{"compound": "chlorine at the asymmetric Σ75 (3 -4 0)/(2 -11 10) grain boundary with 52.2° misorientation in body-centered cubic molybdenum", "system": "minimum-energy arrangement found, solute density 1.34 atoms nm⁻²", "method": "r2SCAN meta-GGA", "remark": "not checked against measurements; the solute changed the boundary's structure; a lower structure may exist", "segregation energy from its most stable site in bulk Mo (negative if bound) (mean per solute atom) [eV]": -2.98}